{"compound": "NbAu2", "space_group": "I4/mmm", "method": "DFT (PBEsol)", "density of states within about 0.2 eV of the Fermi energy [states/eV per atom]": 0.731, "average electron speed at the Fermi level [10⁵ m/s]": 3.440}
{"compound": "RbKCa2As2", "space_group": "P4mm", "method": "TPSSh", "V/N [Å3/atom]": 35}
{"compound": "NiO", "space_group": "R-3m", "system": "-1% uniaxial strain along [1-100]", "method": "DFT (PBEsol)", "lattice parameter a [Å]": 2.903, "unit-cell parameter c [Å]": 7.119, "D_calc [g/cm3]": 7.113, "avg. NN distance rNN [Å]": 2.054, "smallest first-neighbour distance of nickel [Å]": 2.054, "distance from Ni to its farthest first-shell neighbor [Å]": 2.061, "measured": "unstrained NiO (NaCl type, rhombohedrally distorted, R-3m): a = 4.18 Å; unstrained NiO (trigonal, R-3m): density 6.79 g/cm³ (296 K, X-ray density)"}
{"compound": "rhombohedral In7PAs6", "space_group": "R3m", "system": "at 4 GPa", "method": "CHGNet 0.3.0 (machine-learned potential)", "remark": "doubtful: it relaxed to a cell whose proportions differ from the given one's by over 8%", "V/N [Å3/atom]": 27}
{"compound": "hexagonal Nb4B2SnTe", "space_group": "P-6m2", "method": "DFT (PBEsol)", "elastic tensor component C33 [GPa]": 258.4, "elastic tensor component C44 [GPa]": 134.4, "polycrystalline Poisson's ratio ν (Hill average)": 0.261, "longitudinal sound velocity vl (polycrystalline) [km s⁻¹]": 5.881, "speed of sound (shear waves, polycrystal) [km s⁻¹]": 3.344, "ΘD (elastic) [K]": 437.3}
{"compound": "monoclinic Ba2SrB2O6", "space_group": "C2/m", "method": "SevenNet-0 (machine-learned potential)", "remark": "without LO-TO splitting", "ω_max(Γ) [1/cm]": 1175}
{"compound": "monoclinic BiSb3Se4Te2", "space_group": "Cm", "method": "DFT-LDA", "calculated band gap [eV]": 0.4}
{"compound": "orthorhombic GaAl2Sb3", "space_group": "Immm", "method": "DFT-LDA", "E_f [eV per atom]": 0.0}
{"compound": "orthorhombic LiBaSrCuO4", "space_group": "Pmmm", "method": "r2SCAN+rVV10", "V/N [Å3/atom]": 14}
{"compound": "Cd3PbSe4", "space_group": "Pmmm", "method": "DFT (PBEsol)", "bulk modulus B0 [GPa]": 65}
{"compound": "monoclinic HfZrS3Se", "space_group": "Pm", "method": "r2SCAN+D3(BJ)", "E_f [eV per atom]": -1.8}
{"compound": "tetragonal Al3Cu2", "space_group": "I4/mmm", "system": "at 4 GPa", "method": "HSE06 hybrid DFT", "calculated band gap [eV]": 0.0}
{"compound": "orthorhombic NaMg3ZnPAs2", "space_group": "Pmm2", "method": "DFT-LDA", "CBM effective mass [m₀]": 0.38}
{"compound": "orthorhombic WSnSSe3", "space_group": "Pmn2_1", "method": "DFT-LDA", "calculated band gap [eV]": 0.0}
{"compound": "tetragonal In2GaAlSb4", "space_group": "P-4m2", "method": "BEEF-vdW", "V/N [Å3/atom]": 34}
{"compound": "InCu2Sn4", "space_group": "R-3m", "method": "PET-OMAD-S (machine-learned potential)", "wavenumber of the lowest-lying optical phonon at the Brillouin zone centre (negative if imaginary) [1/cm]": 50.77}